Computed values

PBEsol predicts that YSc7N8 (C2/m) has an electronic DOS in a window of about ±0.4 eV centered on the Fermi energy of 0.040 states/eV per atom.

LDA predicts that P substituting for Ge (site 2 of 2) in Si3CGe2 (P3m1) (25% P) has an electronic DOS in a window of about ±0.4 eV centered on the Fermi energy of 0.243 states/eV per atom.

rev-vdW-DF2 gives Ti2Se3Te (P3m1) an electronic DOS in a window of about ±0.4 eV centered on the Fermi energy of 0.623 states/eV per atom.

PBE+D3(BJ) predicts that NbWMo2S8 (P1) (remark: doubtful: it relaxed to a cell whose proportions differ from the given one's by over 8%) has an electronic DOS in a window of about ±0.4 eV centered on the Fermi energy of 0.242 states/eV per atom.

optB88-vdW gives neutral selenium on the tantalum site (Se_Ta) (6-fold site) in Ta2NbSe2Te4 (Cm) (27 atoms per supercell) an electronic DOS in a window of about ±0.4 eV centered on the Fermi energy of 0.417 states/eV per atom.

PBEsol gives AlB4N3P2 (Cm) an electronic DOS in a window of about ±0.4 eV centered on the Fermi energy of 0.132 states/eV per atom.

LDA gives arsenic incorporated on the sulfur sublattice (As_S) in WMo3STe7 (Pm) (substituted fraction x = 1/4) an electronic DOS in a window of about ±0.4 eV centered on the Fermi energy of 0.345 states/eV per atom.

rev-vdW-DF2 predicts that antimony incorporated on the germanium sublattice (Sb_Ge) in FeSi-type RhGe (substituted fraction x = 1/16) has an electronic DOS in a window of about ±0.4 eV centered on the Fermi energy of 0.303 states/eV per atom.

PBEsol gives cadmium incorporated on the magnesium sublattice (Cd_Mg) (site 6 of 7) in Mg10InAs (Amm2) (10% Cd doping) an electronic DOS in a window of about ±0.4 eV centered on the Fermi energy of 0.397 states/eV per atom.

PBE+D4 gives neutral gallium on the aluminum site (Ga_Al) (site 2 of 3) in GaAl5As6 (C2/m) (36 atoms per supercell) an electronic DOS in a window of about ±0.4 eV centered on the Fermi energy of 0.296 states/eV per atom.

LDA predicts that As substituting for Se in TaMoS2Se2 (P-6m2) (1 in 8) (remark: doubtful) has an electronic DOS in a window of about ±0.4 eV centered on the Fermi energy of 0.515 states/eV per atom.

LDA gives CSi5 (C2/m) an electronic DOS in a window of about ±0.4 eV centered on the Fermi energy of 0.142 states/eV per atom.